DFT results

Crystal & Symmetry & Case & Method & Remark & ΔE$_{sub}$ [eV] \\
\hline
TaAl$_2$ & Pnma & Mn-on-Ta substitution (Mn$_\text{Ta}$), 1 in 8 & r²SCAN+rVV10 & - & 0.4 \\
cubic titanium disulfide & - & P-on-Ti substitution (P$_\text{Ti}$), 1 in 16 & r²SCAN & - & 4.5 \\
Cu2GeSe3 & P31m & Si substituting for Ge, 1 in 6 & PBEsol & - & -0.3 \\
Li2NiIn & F-43m & Ag substituting for Li (next to 4 Li and 4 Ni), 1 in 16 & PBEsol & - & 0.0 \\
Ti$_4$TaAl$_5$ & P4/mmm & Pb-on-Al substitution (Pb$_\text{Al}$) (site 2 of 3), 1 in 20 & PBEsol & - & 1.6 \\
ordered PtS$_{0.5}$Se$_{0.5}$Te & P$\bar{3}$m1 & Br$_{S}$ center, 1 out of 6 & LDA & doubtful: it includes the strain energy of another functional's geometry & 0.4 \\
LaPt$_4$CuGa$_2$ & R$\bar{3}$m & Zn-on-Ga substitution (Zn$_\text{Ga}$), 1 in 8 & PBEsol & - & 0.6 \\
Ru3Rh & P63/mmc & Cu substituting for Ru, 1 in 18 & r²SCAN+rVV10 & - & 0.7 \\
HfCrRuAl & F$\bar{4}$3m & Ti-on-Cr substitution (Ti$_\text{Cr}$), 1 in 8 & LDA & - & -0.1 \\
Co5NiS8 & F-43m & Cu substituting for Ni, 1 in 4 & PBEsol & - & 0.4 \\
antiperovskite Sc$_3$InN & - & W-on-In substitution (W$_\text{In}$), 1 in 8 & PET-MAD-S 1.6 (machine-learned potential) & - & 2.4 \\
Ca$_2$Ga$_2$O$_5$ & Ima2 & C-on-O substitution (C$_\text{O}$) (4-fold site), 1 in 20 & r²SCAN & - & 8.0 \\
MgZr12Al3 & P4/mmm & Ge substituting for Al (site 1 of 2), 1 in 6 & PBEsol & - & -0.4 \\
Cd$_7$HgS$_7$Se & Cm & Ga-on-Cd substitution (Ga$_\text{Cd}$) (site 4 of 5), 1 in 14 & PBEsol & - & 0.6 \\
CsCl-type TiRu & - & Pb-on-Ru substitution (Pb$_\text{Ru}$), 1 in 16 & SevenNet-l3i5 (machine-learned potential) & - & 2.8 \\
MgCu$_2$SiSe$_4$ & Pmn2$_1$ & Cl-on-Se substitution (Cl$_\text{Se}$) (site 1 of 3), 1 in 16 & vdW-DF-cx & doubtful: it includes the strain energy of another functional's geometry & 0.4 \\
stannite-type Cu$_2$CdSiTe$_4$ & - & Ag-on-Cu substitution (Ag$_\text{Cu}$), 1 in 8 & r²SCAN & - & 0.1 \\
bismuth tetratitanate & P$\bar{1}$ & P-on-O substitution (P$_\text{O}$) (site 5 of 6), 1 in 22 & r²SCAN+D3(BJ) & - & 7.2 \\
D022 niobium trialuminide & I4/mmm & Sn-on-Al substitution (Sn$_\text{Al}$) (site 1 of 2), 1 in 27 & SCAN+rVV10 & doubtful: it includes the strain energy of another functional's geometry & 1.2 \\
delta′-niobium nitride & P6$_3$/mmc & Se-on-N substitution (Se$_\text{N}$), 1 in 18 & PBEsol & - & 5.6 \\
Ba$_2$LaTaO$_6$ & R$\bar{3}$ & Te-on-Ta substitution (Te$_\text{Ta}$), 1 in 4 & r²SCAN+rVV10 & doubtful: it includes the strain energy of another functional's geometry & 7.9 \\
LiLaPtSn & F$\bar{4}$3m & Ag-on-Pt substitution (Ag$_\text{Pt}$), 1 in 8 & r²SCAN & - & 1.9 \\
Ti$_2$NbAl$_5$ & I4/mmm & In-on-Al substitution (In$_\text{Al}$) (next to 8 Al and 4 Nb), 1 in 25 & PET-OMat-S (machine-learned potential) & - & 1.0 \\
Cu$_2$CdGeSe$_3$Te & Cm & P-on-Te substitution (P$_\text{Te}$), 1 in 4 & r²SCAN+D3(BJ)-ATM & doubtful: it includes the strain energy of another functional's geometry & 0.5 \\
CaTiGeO5 & C2/c & In substituting for Ti, 1 in 4 & PBEsol & - & 6.9 \\
Sc$_3$InC & R$\bar{3}$m & P-on-C substitution (P$_\text{C}$), 1 in 7 & PBEsol & - & -0.5 \\
Ti3Pt & Pm-3n & Pb substituting for Ti, 1 in 24 & r²SCAN & - & 1.1 \\
Zr3C2Sn & P63/mmc & Mo substituting for Zr (3-fold site), 1 in 18 & r²SCAN+SOC & doubtful & 2.2 \\
Nb$_6$VPd & I4/mmm & Ta-on-vanadium substitution (Ta$_\text{V}$), 1 in 4 & r²SCAN+SOC & - & -0.2 \\
Na$_2$PbCdCl$_6$ & R3 & Mg-on-Na substitution (Mg$_\text{Na}$) (site 1 of 2), 1 in 8 & r²SCAN-L & doubtful: it includes the strain energy of another functional's geometry & 1.4 \\
SrPd$_6$Sb$_4$ & P$\bar{6}$m2 & K-on-Sr substitution (K$_\text{Sr}$), 1 in 6 & PBEsol & - & 1.6 \\
Zr$_6$AuSn & Pm$\bar{3}$ & Cd-on-Sn substitution (Cd$_\text{Sn}$), 1 in 4 & r²SCAN+D3(BJ) & - & 1.4 \\